Calculated properties

NbW4Mo (space group Amm2), (110) surface, 7.8 Å film / HSE06 (remark: doubtful: it includes the strain energy of another functional's geometry) / surface energy σ: 3.78 J/m²
WMo3 (space group Fm-3m), Mn substituting for Mo (next to 8 Mo), 1 in 24 / PBEsol (remark: doubtful: the moment doesn't fit the electron count, so bands are partly filled on this k-mesh) / net spin magnetic moment per cell: 3.222 μ_B / largest local magnetic moment (spin contribution): 2.634 μ_B
ZrTaC2 (space group C2/m, No. 12), neutral interstitial C, pure-element reservoirs, 32-atom supercell / r2SCAN (remark: doubtful: it includes the strain energy of another functional's geometry) / ΔE_f: 4.54 eV
BiTe2Cl4 (space group P-1, No. 2) / LDA / calculated band gap: 1.25 eV
YSc3Al2N6 (space group C2/m, No. 12), neutral vacancy on the N sublattice (next to 3 Al, 2 Sc and 1 Y), pure-element reservoirs, 36-atom supercell / MACE-MPA-0 (machine-learned potential) / ΔE_f: 2.64 eV
Ta4IrCo (space group P4/mcc) / PET-OMat-S (machine-learned potential) / polycrystalline shear modulus in the Voigt-Reuss-Hill approximation: 70.31 GPa / modulus of elasticity (Hill average): 190.8 GPa / elastic stiffness c11: 317.4 GPa / elastic stiffness c12: 207.5 GPa / elastic stiffness c13: 141.7 GPa / elastic stiffness c33: 388.2 GPa
La2RhCo3As4 (space group P-4m2) / r2SCAN / E_f: -0.84 eV per atom
ZrRuFeSn (space group F-43m), neutral Fe-on-Sn antisite, 32-atom cell, from the pure elements / SevenNet-0 (machine-learned potential) / ΔE_f: 0.91 eV
(11-20) NaBeP surface (space group P-6m2, No. 187), t_film = 3.7 Å / HSE12s / calculated band gap: 1.66 eV
(010) Ti3Ir2NiIn2Al surface (space group Amm2, No. 38), t_film = 6.3 Å / r2SCAN / surface energy σ: 1.93 J/m²
TiTaWAl (space group F-43m), (110) surface, 9.0 Å film / PBEsol / surface energy σ: 2.39 J/m²
tetragonal SrMoO4, substitutional Al impurity at the Mo site, 1-in-4 replacement / PBEsol+SOC / net spin magnetic moment per cell: 2.999 μ_B / largest local magnetic moment (spin contribution): 0.557 μ_B / maximum absolute local orbital moment: 0.004 μ_B
IrAsTe, (010)-oriented film, ~12 Å thick / r2SCAN / electron affinity (EA): 4.43 eV
(10-11) V6Fe7 surface (space group R-3m, No. 166), t_film = 11.8 Å / SOGGA (remark: doubtful) / electronic DOS in a window of about ±0.2 eV centered on the Fermi energy: 1.433 states/eV per atom / spin polarization around the Fermi energy: -11.01 % / largest local magnetic moment (spin contribution): 2.761 μ_B
(110) Sc3Rh2Ag surface (space group P4/mmm, No. 123), t_film = 9.0 Å / r2SCAN / vacuum work function: 3.83 eV
(001) rocksalt ScAs surface (space group Fm-3m, No. 225), t_film = 10.8 Å / PBEsol / electronic DOS in a window of about ±0.2 eV centered on the Fermi energy: 0.137 states/eV per atom